shorted FeCAP made of (001)-oriented Pca21 Hf0.5Zr0.5O2 and Mo(110) electrodes, 8 cation planes thick, ordered alloy, bcc Mo strained to fit the film, abrupt single-domain model, polarization counted from cubic fluorite, with Hf in place of all the outermost cations at its top interface, polarized away from the top interface, at the interface that the polarization points away from / r²SCAN+rVV10 (remark: not checked against measurements) / distance from the film's outermost cations to the electrode's first plane 2.78 Å / buckling of the electrode's first plane 0.28 Å / Bader charge of the nearer half of the electrode 3.07 e/nm² / mean Bader charge of the film's outermost O -1.24 e / greatest height of the film's O beyond its outermost cations 1.48 Å
a shorted capacitor of tetragonal (P4mm) KNbO3 (001) between SrO-ended SrMoO3(001) electrodes, 17 cation planes thick, ending in NbO2, cubic perovskite SrMoO3 strained to fit the film, started as one domain, polarity named as it started, at the interface that the polarization points toward / r²SCAN+rVV10 (remark: not checked against measurements; the film split into two opposed domains, so its polarization and field are only means) / distance from the film's outermost cations to the electrode's first plane 2.06 Å / buckling of the electrode's first plane 0.03 Å / Bader charge of the nearer half of the electrode 1.28 e/nm² / mean Bader charge of the film's outermost O -1.30 e / greatest height of the film's O beyond its outermost cations 0.19 Å
polar orthorhombic Hf0.5Zr0.5O2(111) thin film (space group Pca2_1) with platinum (111) top and bottom electrodes shorted together, 6 cation planes thick, ordered alloy, fcc Pt strained to fit the film, abrupt single-domain model, polarization counted from cubic fluorite, with Si in place of all the outermost cations at its top interface, polarized away from the top interface, at the interface that the polarization points away from / r²SCAN+rVV10 (remark: not checked against measurements; an electrode reconstructed; the film became distorted at an interface; the film reconstructed here) / distance from the film's outermost cations to the electrode's first plane 3.20 Å / buckling of the electrode's first plane 0.11 Å / Bader charge of the nearer half of the electrode 0.19 e/nm² / mean Bader charge of the film's outermost O -1.51 e / greatest height of the film's O beyond its outermost cations 1.23 Å
t-PbZr0.5Ti0.5O3(001) (space group P4mm) between TiN(001) electrodes in short circuit, 17 cation planes thick, ending in (Zr,Ti)O2, ordered alloy, rock-salt TiN strained to fit the film, abrupt single-domain model, at the interface that the polarization points away from / r²SCAN+rVV10 (remark: not checked against measurements; the electrode is strained by up to 5.5%) / distance from the film's outermost cations to the electrode's first plane 2.44 Å / buckling of the electrode's first plane 0.24 Å / Bader charge of the nearer half of the electrode 2.87 e/nm² / mean Bader charge of the film's outermost O -1.28 e / greatest height of the film's O beyond its outermost cations 0.38 Å
PbTiO3(001) slab in the tetragonal P4mm phase between two O-terminated IrO2(110) contacts held at equal potential, 11 cation planes thick, ending in TiO2, rutile IrO2 strained to fit the film, abrupt single-domain model, at the interface that the polarization points toward / r²SCAN+rVV10 (remark: not checked against measurements; an electrode reconstructed; the film reconstructed here) / distance from the film's outermost cations to the electrode's first plane 1.49 Å / buckling of the electrode's first plane 0.11 Å / Bader charge of the nearer half of the electrode -2.85 e/nm² / mean Bader charge of the film's outermost O -1.13 e / greatest height of the film's O beyond its outermost cations 1.05 Å
short-circuited TiN(111)/wz-Al0.67Sc0.33N(0001)/TiN(111) heterostructure with each electrode terminated by its Ti plane, 8 cation planes thick, ordered alloy with zigzag chains of the rarer cation, rock-salt TiN strained to fit the film, single domain, with Al in place of the metal of the electrode's first plane at its top interface, polarized toward the top interface, at the interface that the polarization points toward / r²SCAN+rVV10 (remark: not checked against measurements; the electrode is strained by up to 5.6%) / distance from the film's outermost cations to the electrode's first plane 2.67 Å / buckling of the electrode's first plane 0.02 Å / Bader charge of the nearer half of the electrode -3.12 e/nm² / mean Bader charge of the film's outermost N -2.23 e / greatest height of the film's N beyond its outermost cations -0.56 Å
a shorted capacitor of polar (Pca21) Hf0.5Zr0.5O2 (001) between Ti-ended TiN(111) electrodes, 8 cation planes thick, ordered alloy, rock-salt TiN strained to fit the film, single domain, polarization counted from cubic fluorite, with Al in place of all the outermost cations and 1/2 O removed for each outermost cation at its top interface, polarized toward the top interface, at the interface that the polarization points toward / r²SCAN+rVV10 (remark: not checked against measurements; an interface reacted) / distance from the film's outermost cations to the electrode's first plane 2.43 Å / buckling of the electrode's first plane 0.18 Å / Bader charge of the nearer half of the electrode 5.64 e/nm² / mean Bader charge of the film's outermost O -1.45 e / greatest height of the film's O beyond its outermost cations 1.31 Å
shorted Ir(110)/t-Hf0.5Zr0.5O2(100) (P42/nmc)/Ir(110) capacitor, 8 cation planes thick, ordered alloy, clamped to the polar phase's lattice, pseudocubic indices, fourfold axis in the plane along the polar phase's long axis, fcc Ir strained to fit the film, abrupt single-domain model, at the narrower of its two interfaces / r²SCAN+rVV10 (remark: not checked against measurements; the film reconstructed here) / distance from the film's outermost cations to the electrode's first plane 2.72 Å / buckling of the electrode's first plane 0.33 Å / Bader charge of the nearer half of the electrode -0.02 e/nm² / mean Bader charge of the film's outermost O -1.18 e / greatest height of the film's O beyond its outermost cations 1.02 Å
a shorted capacitor of wurtzite ZnO (0001) between Ta(110) electrodes, 8 cation planes thick, bcc Ta strained to fit the film, single domain, at the interface that the polarization points toward / r²SCAN+rVV10 (remark: not checked against measurements; an electrode reconstructed; an interface reacted; the film reconstructed here) / distance from the film's outermost cations to the electrode's first plane 2.71 Å / buckling of the electrode's first plane 0.48 Å / Bader charge of the nearer half of the electrode 10.78 e/nm² / mean Bader charge of the film's outermost O -1.30 e / greatest height of the film's O beyond its outermost cations 2.88 Å
a shorted capacitor of wurtzite AlN (0001) between TaC(110) electrodes, 8 cation planes thick, rock-salt TaC strained to fit the film, abrupt single-domain model, at the interface that the polarization points away from / r²SCAN+rVV10 (remark: not checked against measurements; an electrode reconstructed) / distance from the film's outermost cations to the electrode's first plane 2.55 Å / buckling of the electrode's first plane 0.86 Å / Bader charge of the nearer half of the electrode 3.77 e/nm² / mean Bader charge of the film's outermost N -2.15 e / greatest height of the film's N beyond its outermost cations 0.82 Å
a shorted capacitor of wurtzite AlN (0001) between Pt(111) electrodes, 8 cation planes thick, fcc Pt strained to fit the film, single domain, with 1/3 O added for each outermost cation at its top interface, polarized away from the top interface, at the interface that the polarization points away from / r²SCAN+rVV10 (remark: not checked against measurements; an electrode reconstructed; an interface reacted) / distance from the film's outermost cations to the electrode's first plane 2.98 Å / buckling of the electrode's first plane 0.93 Å / Bader charge of the nearer half of the electrode 3.63 e/nm² / mean Bader charge of the film's outermost N -1.59 e / mean Bader charge of the film's outermost O -1.68 e / greatest height of the film's N beyond its outermost cations 3.93 Å